We ran CCSD(T)//ωB97X-D3(BJ) on the gas-phase oxidative addition Rh(MeCp) + CH4 → RhH(MeCp)(CH3) (remark: the same calculation in ωB97M-V missed its lab check on activation energies; its basis overbinds saddles with such heavy atoms, so the barrier is probably too low) and found that its relative enthalpy ΔH of the singlet TS in step 2 of 2 at 298 K (separated reactants as zero) is -21.2 kJ/mol.
We ran ωB97M-V//ωB97X-D3(BJ) on the gas-phase ligand exchange Co(Me-amd)2 + SiH2Cl2 → Co(Me-amd)Cl + SiH2ClN(C(CH3)(NCH3))(CH3) (Me-amd: N,N'-dimethylacetamidinate) (remark: not checked against measurements; DFT didn't confirm the whole path) and found that its enthalpy of TS 2 of 2 at 298 K relative to the separated reactants, quartet surface is -29.1 kJ/mol.
When the gas-phase ligand exchange YCl3 + SiH2Cl2 → YHCl2 + SiHCl3 is calculated with PBE0-D3(BJ)//ωB97X-D3(BJ) (remark: not checked against measurements), the relative enthalpy ΔH of the singlet TS in step 1 of 2 at 298 K (separated reactants as zero) is 29.6 kJ/mol.
When the bimolecular gas-phase exchange NbI₅ + BCl₃ → NbClI₄ + BCl₂I is calculated with PBE0-D3(BJ)//ωB97X-D3(BJ) (remark: not checked against measurements), the relative enthalpy ΔH of the singlet TS in step 2 of 2 at 298 K (separated reactants as zero) is 17.5 kJ/mol.
When the gas-phase oxidative addition Ir(C2H4)Cp + CH4 → IrH(C2H4)(CH3)Cp is calculated with CCSD(T)//ωB97X-D3(BJ) (remark: the same calculation in ωB97M-V missed its lab check on activation energies; its basis overbinds saddles with such heavy atoms, so the barrier is probably too low), the relative enthalpy ΔH of the singlet TS in step 2 of 2 at 298 K (separated reactants as zero) is -35.9 kJ/mol.
We ran ωB97M-V//ωB97X-D3(BJ) on the gas-phase protolysis Ta(OH)2I3 + H2O → Ta(OH)3I2 + HI (remark: this method missed its lab check on activation energies) and found that its relative enthalpy ΔH of the singlet TS in step 1 of 2 at 298 K (separated reactants as zero) is -13.1 kJ/mol.
When the gas-phase ligand exchange Ni(dmap)2 + Si2H6 → NiH(dmap) + CH3N(CH3)CH2CH(CH3)OSiH2SiH3 (dmap: 1-dimethylamino-2-propoxide) is calculated with PBE0-D3(BJ)//ωB97X-D3(BJ) (remark: not checked against measurements), the enthalpy of the activated complex at 298 K relative to the separated-reactant asymptote (triplet route, elementary step 2 of 2) is -5.3 kJ/mol.
When the gas-phase ligand exchange Ru(CH3)Cp(CO)2 + GeH4 → RuHCp(CO)2 + GeH3CH3 is calculated with r2SCAN-D4//ωB97X-D3(BJ) (remark: not checked against measurements; part of the path wasn't followed, so the barrier may be higher; a far lower saddle may exist), the relative enthalpy ΔH of the singlet TS in step 2 of 2 at 298 K (separated reactants as zero) is 167.1 kJ/mol.